Compound  Symmetry  Theory  Elastic tensor component C44 [GPa]  νH  Longitudinal sound velocity vl (polycrystalline) [km/s]  Aggregate shear-wave velocity VS [km/s]  Debye temperature derived from elastic moduli [K]
TaIr3O8  R-3, rhombohedral  SevenNet-0 (machine-learned potential)  97.44  0.355  5.663  2.684  412.1